DFT results

Task: estimate the r2SCANh result for Cs2F5Mo in P4/mmm, no. 123 (+1.5% (001) biaxial strain) (remark: not the ground state).
Answer: maximum atom-resolved spin moment 2.577 Bohr magnetons

Task: estimate the DFT-r2SCAN result for Mg5Y in Cmmm, no. 65 (+1.2% shear deformation between [001] and [100]).
Answer: calculated VBM–CBM gap 0.00 eV

Q: What does HISS give for Ga4InP5 in R3m, no. 160 ([0001] axis strained uniaxially by -2%)?
A: The calculated Eg (direct) is 2.233 eV.

Task: estimate the DFT-r2SCAN result for Cu2HfMgTe4 in I-42m, no. 121 (ε_biax = -3% in the (001) plane, all other strains zero) (remark: doubtful).
Answer: orientationally averaged electronic relative permittivity εr,∞ 9.030 and long-wavelength refractive index n∞ averaged over polarisation directions 3.005

Q: What does optB86b-vdW give for AgLiTe2Zn in P3m1, no. 156?
A: The direction-averaged hole mass mh (harmonic mean) is 0.301 m_e.

Q: What does DFT-PBEsol give for Cs2F6KW in Fm-3m, no. 225?
A: The formation energy from the elements is -2.38 eV atom⁻¹.

Q: What does DFT-PBEsol give for BBaCuSe3 in C2/m, no. 12 (external pressure of 2 GPa)?
A: The calculated Eg (direct) is 0.499 eV.

Q: What does DFT-PBEsol give for Ag4Al3 in Immm, no. 71 (+2% (001) biaxial strain) (remark: without LO-TO splitting)?
A: The ω_max(Γ) is 292 cm-1.

Task: estimate the DFT-r2SCAN result for NiAs-type aluminum arsenide (-2.4% (0001) biaxial strain).
Answer: softest optical mode frequency at q = 0 (negative if unstable) 159.2 cm-1

Q: What does DFT-PBEsol give for Fe8Ga in I4/mmm, no. 139?
A: The magnetic moment is 1.78 μB per atom.

Task: estimate the DFT-PBEsol result for CdSSeZn in P3m1, no. 156.
Answer: softest optical mode frequency at q = 0 (negative if unstable) 26.10 cm-1

Task: estimate the DFT-PBEsol result for BiCdF6Rb in P312, no. 149.
Answer: C33 18.52 GPa, C44 9.79 GPa, Poisson's ratio νH in the Hill approximation 0.332, polycrystalline longitudinal sound velocity 2.731 km/s, polycrystalline transverse sound velocity 1.368 km/s and Debye temperature from elastic wave velocities 166.4 K